CsGeBr₂Cl (Cmcm, #63) / r2SCAN+rVV10 / ΔEf -1.28 eV atom⁻¹
BaMg₂Bi₂ (P3̄m1, #164), temperature: 300 / Boltzmann equation in PET-MAD, on a structure that the potential relaxed and DFT didn't / coherence (tunnelling) conductivity normalised to total κL at room temperature (BTE, MLIP force constants) 1 % / Γ_4ph/Γ_total of heat-carrying modes (300 K, BTE, ML potential) 16 % / MLIP-BTE mean free path Λ50 at 50% thermal conductivity accumulation at room temperature 32.0 nm
MgGe2Sb2S2 (P-3m1) / r2SCAN+rVV10 / magnetic moment 0.00 μB/atom
LiNiAl₂ (Fm3̄m, #225), element: Li / PBEsol, harmonic / one-dimensional root mean square displacement of lithium atoms at 298 K (PBEsol) 0.099 Å
IrBe₂ (I4/mmm, #139) / linear response in PBEsol / electron-phonon coupling parameter λel-ph 0.37
Hg2AlPSe2 (Imm2) / HSE / calculated energy band gap 1.06 eV
K2SnCl6 (R-3) / r2SCAN+rVV10 / magnetic moment 0.00 μB/atom
YBi(AsO₄)₂ (I4̄m2, #119) / a calculation of effective masses (r2SCAN on HSE06's structure, without spin-orbit coupling) / mh* along the lightest direction 0.52 m_e / effective hole mass mh* along the direction of largest mass 9.61 m_e / separation ΔE between the top valence band and the next lower band at the hole band edge 1.24 eV / smallest splitting between the lowest and next conduction bands near the conduction band minimum 1.57 eV / minimum splitting between the top two valence bands near the VBM 1.10 eV
Ra₂IBrF₂ (P2₁/m, #11) / HSE / calculated min. direct gap 5.35 eV
BeSiP₂ (Pna2₁, #33) / r²SCAN / calculated energy band gap 1.46 eV
Zr2AsN (P63/mmc) / phonons alone in PBEsol, at 300 K / 300 K mean free path of conduction electrons 17.2 nm
Zn2PCl (Pna21) / evGW0 / calculated energy band gap 3.60 eV
ZrTc3Ga2 (P-3m1) / r²SCAN / ΔEf -0.23 eV atom⁻¹
Ac₃AlC (Pm3̄m, #221) / r²SCAN / mass per unit volume 7.38 g/cm^3 / cohesive energy 4.46 eV atom⁻¹ / density of states at the Fermi level 0.499 per eV per atom
YNi₂P₂ (I4/mmm, #139) / r2SCAN, from the optical spectrum / Drude plasma energy ħω_p 4.25 eV
K₃CoO₄ (I4̄2m, #121) / r2SCAN+U / max. atomic moment 2.35 μ_B / μ_0M_s 0.00 T / E(lowest non-FM order) − E(FM) -2 meV per magnetic atom
LiSbP₂Se₆ (P2₁, #4) / r2SCAN+rVV10 / mass per unit volume 4.52 g/cm^3 / energy above the convex hull of competing phases 17 meV/atom / cohesive energy 3.14 eV atom⁻¹
ScBH (R3̄m, #166) / r2SCAN+rVV10 / ΔEf -0.79 eV atom⁻¹
Pt2TiS6 (P-31m) / r2SCAN+rVV10 / volume per atom 19.4 Å³ per atom
TiNb₄Te₄ (I4/m, #87) / r²SCAN / magnetic moment 0.00 μB/atom
Li₂PdSn (Fm3̄m, #225) / r²SCAN / planar-surface αs 27 % / −ε1/ε2 at 633 nm 0.51 / reflectance (633 nm) 53 % / luminous transmittance in daylight (10 nm film) 36 % / absolute reflectance anisotropy between polarizations at 633 nm 0 points / intermediate-to-maximum principal plasma frequency ratio 1
CaI2 (C2/m) / r2SCAN+rVV10 / mass per unit volume 3.96 g/cm^3 / energy above the convex hull of competing phases 39 meV/atom / cohesive energy 3.52 eV atom⁻¹; vs expt.: CaI2 (P-3m1): density 3.956 g/cm³, cohesive energy 224.7 kcal/mol
Nb₂TcBe (Fm3̄m, #225) / r²SCAN / mass per unit volume 8.04 g/cm^3 / energy above the convex hull of competing phases 322 meV/atom / density of states at the Fermi level 1.21 per eV per atom
Ca10V6O25 (P-6) / r²SCAN / static εr 10.3